hydroxyl-covered anatase TiO2(001) with a terminal OH density of 4.7 × 10¹⁴ cm⁻², C atom (bonded to 2 H and 2 C; one of 2 alike) of intact adsorbed BuPO3H2, coverage 0.78 per nm² / PBEsol ΔSCF on r²SCAN+rVV10 geometries (remark: its lab check passed, but had no case like this; the real surface's full reconstruction is left out) / C 1s binding energy (referenced to the vacuum level of the adsorbate-free surface, calibrated to one measured line) 290.46 eV